Calculated properties

When gaseous NiOBr (name: bromooxonickel) is calculated with ωB97M-V//ωB97X-D3(BJ) (remark: spin-contaminated), the Br 4p share of the orbital emptied by vertical ionization is 93 %, the Ni 3d share of the orbital emptied by vertical ionization is 6 % and the root-mean-square radius of the orbital emptied by vertical ionization is 1.4 Å.

We ran ωB97M-V//ωB97X-D3(BJ) on gaseous PdBr (name: palladium monobromide) and found that its Br 4p share of the orbital emptied by vertical ionization is 85 %, its Pd 4d share of the orbital emptied by vertical ionization is 14 % and its root-mean-square radius of the orbital emptied by vertical ionization is 1.6 Å.

When gaseous CF2Br2 (name: dibromodifluoromethane) is calculated with ωB97M-V//ωB97X-D3(BJ), the Br 4p share of the orbital emptied by vertical ionization is 100 % and the root-mean-square radius of the orbital emptied by vertical ionization is 2.0 Å.

We ran ωB97M-V//ωB97X-D3(BJ) on gaseous TaBr5 (name: tantalum pentabromide) and found that its Br 4p share of the orbital emptied by vertical ionization is 99 % and its root-mean-square radius of the orbital emptied by vertical ionization is 2.3 Å.

We ran ωB97M-V//ωB97X-D3(BJ) on gaseous GaBr3 (name: gallium tribromide) and found that its Br 4p share of the orbital emptied by vertical ionization is 99 % and its root-mean-square radius of the orbital emptied by vertical ionization is 2.1 Å.

When gaseous GaBr3(SMe2) (name: tribromo(dimethyl sulfide)gallium) is calculated with ωB97M-V//ωB97X-D3(BJ), the Br 4p share of the orbital emptied by vertical ionization is 98 % and the root-mean-square radius of the orbital emptied by vertical ionization is 2.3 Å.

When gaseous ScBr3 (name: scandium tribromide) is calculated with ωB97M-V//ωB97X-D3(BJ), the Br 4p share of the orbital emptied by vertical ionization is 100 % and the root-mean-square radius of the orbital emptied by vertical ionization is 2.7 Å.

We ran ωB97M-V//ωB97X-D3(BJ) on gaseous ZnFBr (name: bromofluorozinc) and found that its Br 4p share of the orbital emptied by vertical ionization is 97 % and its root-mean-square radius of the orbital emptied by vertical ionization is 1.4 Å.